Calculated properties

NbTi$_{3}$CN$_{3}$ (R3m, no. 160) by r2SCAN meta-GGA -> density of states within about 0.2 eV of the Fermi energy 0.363 states/eV per atom
rhombohedral antimony(10$\bar{1}$1) surface, 14.4 Å film by DFT-LDA -> density of states within about 0.2 eV of the Fermi energy 0.144 states/eV per atom